First-principles data

Task: estimate the r²SCAN result for diffusion of the interstitial N along the coincidence interface of IrAl(110) with O-terminated α-quartz SiO2(0001) (matched at 10:6 surface cells, rotated by 0°, SiO2 strained by 1.4% and -0.6%) (remark: this method missed its lab check; an idealized interface).
Answer: segregation energy referenced to the identical defect in bulk IrAl (negative values favor segregation) -3.56 eV

Task: estimate the r²SCAN result for in-plane migration of the substitutional Zr plus Al-site vacancy pair along the Σ3 (112)[1-10] symmetric tilt boundary of IrAl with the CsCl structure (remark: not checked against measurements).
Answer: segregation energy referenced to the identical defect in bulk IrAl (negative values favor segregation) -0.86 eV